- WMoCuAl5 in P4/mmm, point defect Si(Al) (next to 8 Al and 4 W), 1 out of 20: DFT-PBEsol lattice parameter a 3.751 Å, length of lattice vector c 8.195 Å, average distance from the dopant site to its 12 nearest neighbors 2.751 Å, ΔV/V (per-atom volumes) -0.276 %
- LiAg2 in P-3m1: PET-OMat-S (machine-learned potential) mean atomic volume 16.9 Å³ per atom
- TiIrSi2 in Pmc21: MACE-MPA-0 (machine-learned potential) GH 38.99 GPa, Hill Young's modulus EH 108.5 GPa
- Bi4S3Te3, point defect I(S) (3-fold site) in a sheet, 1 out of 6: revPBE+D3(BJ) (remark: doubtful) work function φ 4.39 eV
- Ge3Si5 in R3m, neutral point defect v(Ge) (site 2 of 3), supercell of 32 atoms, under germanium-rich conditions: MACE-MPA-0 (machine-learned potential) E_form 2.42 eV
- Ga3SbS4 in I4/mmm, point defect As(Sb), 1 out of 4: LAK (remark: doubtful: it includes the strain energy of another functional's geometry) substitutional energy 0.13 eV
- SiGe3O8 in Immm: DFT-PBE (remark: doubtful: it includes the strain energy of another functional's geometry) alloy formation enthalpy from the P42/mnm parent compounds SiO2 and GeO2 18.72 meV atom⁻¹
- HfZr2CN2 in I4mm, (110) surface, 6.9 Å film: SevenNet-0 (machine-learned potential) γ_surf 1.38 J m⁻²
- SnGeSi2O8 in P3: DFT-r2SCAN volumetric mass density 2.864 g/cc, average nearest-neighbor distance 1.676 Å, lattice parameter a 5.228 Å, length of lattice vector c 9.196 Å, average distance from Ge to its 4 nearest neighbors 1.738 Å, average distance from Sn to its 4 nearest neighbors 1.933 Å
- tetragonal strontium disilicide: DFT-PBEsol electronic density of states near the Fermi level (within about 0.4 eV) 0.291 states/eV per atom
- Ru (ruthenium metal), neutral point defect Ru(i), supercell size: 36 atoms: DFT-PBEsol maximum atomic displacement in the host lattice 0.768 Å
- CdZnSSe in P3m1, point defect In(Zn) (site 3 of 3), 1 out of 9: DFT-HSE06 (remark: doubtful) total spin magnetic moment of the cell 0.500 μ_B, max. atomic spin moment ms 0.172 μ_B
- wurtzite cadmium(II) sulfide(10-10) surface in P63mc, 14.6 Å slab: PET-MAD-S 1.6 (machine-learned potential) γ_surf 0.41 J m⁻²
- Pd2AsPBr2 in P21: DFT-PBE formation energy -0.19 eV atom⁻¹
- In4Te2SeS in Pm: MACE-MPA-0+D3(BJ) (machine-learned potential) bulk elastic modulus 20 GPa
- anhydrite (CaSO4) in Cmcm, (001) surface, 10.5 Å film: DFT-HSE06 IP 8.33 eV
- GaAlAs2(010) surface in Cm, 10.1 Å slab: HSE06@PBE electron affinity 4.15 eV
- Al4ZrTiO10 in Amm2: DFT-PBEsol hole effective mass (harmonic mean over directions) 1.090 mₑ, GH 87.74 GPa, Hill Young's modulus EH 226.6 GPa, maximum phonon frequency at Γ (simulation cell) 853.4 cm^-1, Poisson's ratio (Voigt–Reuss–Hill average) 0.291, vL (polycrystal) 8.662 km/s
- CdF2 (cadmium(II) fluoride), isolated sheet: LAK electron affinity 4.79 eV
- GeSiO4(010) surface in Cmmm, 9.3 Å slab: vdW-DF-cx γ_surf 1.54 J m⁻²
- BaSrZrTiO6 in Pmm2: DFT-PBEsol volumetric mass density 5.758 g/cc, average nearest-neighbor distance 2.142 Å, lattice parameter a 4.065 Å, unit-cell edge length b 5.709 Å, length of lattice vector c 5.717 Å, average distance from Ti to its 6 nearest neighbors 1.982 Å
- orthorhombic barium bromide in Pnma, neutral point defect Ba(i), supercell size: 24 atoms: DFT-r2SCAN maximum atomic displacement in the host lattice 1.359 Å
- HgZnTe2(11-20) surface in R3m, 6.7 Å slab: DFT-PBEsol electron affinity 3.96 eV
- HfSn3S8 in C2/m, isolated sheet, number of layers: 1: PET-OMat-S+D3(BJ) (machine-learned potential) cleavage energy 0.32 J m⁻²